With r²SCAN+U, we obtain for Rb2UBr2Cl4 [C2/m] a VB effective density of states at 300 K of 5.2e+20 cm⁻³, a valence-band separation E<sub>v1</sub> − E<sub>v2</sub> within the VBM spin channel of 0.02 eV and a separation of the valence-band edges of the two spin channels of 1.27 eV. Calculations on Nb<sub>2</sub>VRh [P4<sub>2</sub>/mmc] with DFT (r2SCAN) yield a mean Bader basin volume V<sub>Bader</sub> of Nb of 15.2 Å^3, a mean Bader basin volume V<sub>Bader</sub> of V of 12.4 Å^3 and a mean Bader basin volume V<sub>Bader</sub> of Rh of 21.3 Å^3. With hybrid DFT (HSE06), we obtain for Rb<sub>2</sub>KPdO<sub>2</sub> [Pnnm] a computed smallest direct band-gap energy E<sub>g</sub>,dir of 1.90 eV. Calculations on KNaNpBr<sub>6</sub> [P-31c] with r²SCAN+rVV10 yield a hole eff. mass (ab plane) of 30 m_e and a hole effective mass along the c axis of 4.7 m_e.